Simulation summary

Q: What does r2SCAN give for the Ru-C pair (Ru on Cu's site and interstitial C) in Cu (Fm-3m) (108-site supercell) (remark: not checked against measurements)?
A: The Eb of the most stable configuration found (Eb > 0 for attraction) is 1.031 eV.